First-principles data

The (010) surface of C6H2Cl4InN2S4 (Cmcm) (outermost layer 2 N, subsurface 4 S and 2 Cl) was studied in r2SCAN+rVV10, where its surface relaxation Δz of the outer N atoms (relative to the slab center, outward positive) equals 0.11 Å.

Within r2SCAN meta-GGA, a pair made of lithium in an interstitial position and zirconium incorporated on the silicon sublattice (Li_{i}–Zr_{Si}) in alpha-quartz SiO2 is found to have an E(0/+1) - E_VBM of 5.27 eV.

A calcium self-interstitial (Ca_{i}) in ordered CaSe0.2S0.8 (C2/m) (in the growth that favours it most) was studied in r2SCAN with HSE06 band edges (remark: further charges may be stable), where its formation energy for E_F in the middle of the band gap equals 2.04 eV.

Within r2SCAN+rVV10 with HSE06 band edges, F on S's site in PtP2S6 (C2) (site 4c at 0.24 -0.0 0.76) is found to have a ZPL (e⁻ capture at q = +1) of 1.24 eV, a reorganisation energy λ for electron capture by a centre of charge +1 of 0.17 eV, a mean energy of the phonons coupled to electron capture by a center of charge +1 of 40 meV, a lower-bound estimate of the Huang–Rhys parameter S for electron trapping in charge state +1 of 4.2, a classical CC-diagram barrier to nonradiative electron trapping by a defect of charge +1 of 1.71 eV and a vertical emission energy for radiative electron capture by the +1 state of 1.07 eV.

Within r2SCAN+U, the (01-12) surface of Fe3 O8 Rh1 Zn2 (R-3m) (outermost layer a half-occupied layer of Zn, subsurface Fe2O4 and, on the other side, outermost layer a half-occupied layer of Zn, subsurface 2 O) is found to have a γ_avg of 1.44 J m⁻², an occupied surface-state energy referenced to the valence band top of 0.46 eV, an unoccupied surface-state position below the conduction band edge of 0.14 eV and an average of the principal surface stresses (mean of both faces, tension positive) of -0.6 N/m.

Within DD-RSH-CAM, Mn on In's site in AgInTeS (Cc) is found to have an E(-1/0) - E_VBM of 0.23 eV and an E_CBM - E(-1/0) of 1.20 eV.

La on Hf's site next to Sc on Hf's site in HfO2 (Pca21) was studied in HSE06 hybrid DFT (remark: the host may rearrange around La_Hf–Sc_Hf(+2); the host may rearrange around La_Hf–Sc_Hf(+1)), where its E(+1/+2) - E_VBM equals 0.41 eV and its E_CBM - E(+1/+2) equals 5.67 eV.

The (101) surface of AgZn2AlS4 (I-42m) (ending in half a plane of Ag over S) was studied in r2SCAN meta-GGA, where its surface relaxation Δz of the outer Ag atoms (relative to the slab center, outward positive) equals -0.75 Å.

Promethium incorporated on the cadmium sublattice (PmCd) in Cd2 Mg1 Te3 (Cc) (site 4a at 0.0 0.25 0.5) was studied in r2SCAN+rVV10 with HSE06 band edges (remark: 4f levels left out), where its E(0/+1) - E_VBM equals 2.12 eV and its E_CBM - E(0/+1) equals 0.02 eV.

Within r2SCAN with HSE06 band edges, Sc on Ca's site in CaSc2S4 (Pnma) (in the growth that favours it most) is found to have a formation energy E_f of the defect with charge +1 for a Fermi level at the top of the valence band of -0.96 eV, a formation energy E_f of the defect with charge 0 for a Fermi level at the top of the valence band of 0.97 eV and a formation energy E_f of the defect with charge -1 for a Fermi level at the top of the valence band of 3.79 eV.

Se vacancy in SiSe2 (I4/mcm) was studied in r2SCAN+rVV10 with HSE06 band edges, where its number of unpaired electrons (q = 0) equals 0.00 and its number of unpaired electrons (q = -1) equals 1.

The hydrogen vacancy (VH) in Cs4 H10 Mg3 (Cmce) (site 8f at 0 0.26 0.35) was studied in r2SCAN with HSE06 band edges, where its number of unpaired electrons (q = +1) equals 0.00, its number of unpaired electrons (q = 0) equals 1 and its number of unpaired electrons (q = -1) equals 0.00.

The (103) surface of ordered Mg1.5Zn0.5In (P4/mmm) (outermost layer Mg, subsurface In) was studied in r2SCAN meta-GGA, where its surface relaxation Δz of the outer Mg atoms (relative to the slab center, outward positive) equals -0.05 Å.

The antimony vacancy (VSb) in Sb2 Sr1 Zn2 (P-3m1) was studied in r2SCAN+rVV10 with HSE06 band edges (remark: further charges may be stable), where its E(0/+1) - E_VBM equals 0.37 eV and its E_CBM - E(0/+1) equals 0.01 eV.

The neutral sodium vacancy (VNa) in Na2 O8 P2 Th1 (C2/c) (site 8f at 0.11 0.19 0.46, Na-rich) was studied in r2SCAN meta-GGA, where its formation energy before relaxation equals 5.67 eV and its change in net magnetisation equals 1 Bohr magnetons.

Within r2SCAN+rVV10, the (100) surface of Ba3 Pd2 Sb4 (C2/m) (outermost layer a half-occupied layer of Ba, subsurface Sb) is found to have a surface relaxation Δz of the outer Ba atoms (relative to the slab center, outward positive) of -0.11 Å.